DFT results

Q: What does SevenNet-0+D3(BJ) (machine-learned potential) give for CdZnTe2 (P3m1)?
A: The mean atomic volume is 31 Å³/atom.

Task: estimate the BLYP result for MoCr3O8 (Pm).
Answer: density of electronic states g(E) within roughly 0.4 eV on either side of the Fermi level 0.376 states/eV per atom, near-E_F spin polarization 67.45 % and largest atomic spin magnetic moment 2.492 μ_B

Q: What does MACE-MPA-0 (machine-learned potential) give for a sheet of Ga6Te3Se2S?
A: The alloy formation energy referenced to the corresponding Ga2TeSe and Ga2TeS sheets is -0.587 meV per atom.

Task: estimate the r2SCAN+D3(BJ) result for a freestanding sheet of Bi3SbTe6 (Pm) (2-layer) (remark: doubtful).
Answer: electron affinity (EA) 4.4 eV